A surface O atom (bonded to Si, and to Mo of the adsorbate; level with the adsorbate-free surface's top heavy atom) beside the adsorbed product of the step O-MoOCl3* + H → O-MoOCl2* + HCl (earlier: MoOCl4 binds at O-H and loses Cl as HCl) on OH-terminated α-cristobalite SiO2(101) bearing 4.9 single Si–OH groups per square nanometer (adsorbed at a surface density of 0.61 × 10¹⁴ per cm²) was studied in r²SCAN on r²SCAN+rVV10 geometries (remark: the product may have lower forms), where its Bader atomic charge q(O) in the electronic ground state equals -1.37 e and its Bader atomic charge q(O) in the core-hole final state, hole charge counted equals -0.81 e.